F⁻-induced scission of the Si-Cl bond of the halogen-etched Si model cluster Si(SiH₃)₃-Cl in water, 4 additional explicit water molecules, 1 M etchant, associative mechanism | LC-ωPBE-D3(BJ)/SMD//B3LYP-D4 (remark: this method missed its lab check; no saddle was found, so a constrained structure stands in for it) | Gibbs energy of the first transition state relative to the separated reactants (Si-F forms, 25 °C): 31.2 kJ/mol | Gibbs energy of the second transition state relative to the separated reactants (Si-Cl breaks, 25 °C): 29.2 kJ/mol